Formula & Symmetry & Case & Method & Remark & Result \\
\hline
Y$_{3}$ScIn$_{4}$Ga$_{4}$N$_{12}$ & P3m1 & - & PBEsol & - & hole mass (harmonic mean over directions) 0.696 m_e; shear modulus (Hill average) 64.46 GPa; Young's modulus (Hill average) 173.2 GPa; elastic constant C11 300.8 GPa; elastic constant C12 157.3 GPa \\
Ga$_{7}$Te$_{10}$ & R32 & pressurized to 2 GPa & LDA & - & hole mass (harmonic mean over directions) 1.448 m_e \\
Ge2HfTiO6 & P4/mmm & on the lattice of Sn2HfTiO6 & r2SCAN & doubtful & hole mass (harmonic mean over directions) 1.611 m_e \\
BaCa$_{2}$Ti$_{3}$O$_{9}$ & Cmmm & - & PBE & - & hole mass (harmonic mean over directions) 1.157 m_e; shear modulus (Hill average) 80.89 GPa; Young's modulus (Hill average) 209.3 GPa; Poisson's ratio (Hill average) 0.294; longitudinal speed of sound in a polycrystal 7.790 km/s \\
PbCdSSe & P3m1 & using the PbZnSSe cell parameters & PBE+D3(BJ) & doubtful: the gap is so narrow that the bands may be inverted & hole mass (harmonic mean over directions) 0.362 m_e \\
beta-Si$_{3}$N$_{4}$ & - & +0.75% isotropic strain within the (0001) plane & PBEsol & - & hole mass (harmonic mean over directions) 1.051 m_e \\
B$_{3}$PAs$_{2}$ & Imm2 & - & GLLB-SC & - & hole mass (harmonic mean over directions) 0.260 m_e \\
BaTiS$_{2}$H$_{2}$ & Pmm2 & using the BaTiSe$_{2}$H$_{2}$ cell parameters & PBEsol & - & hole mass (harmonic mean over directions) 0.458 m_e \\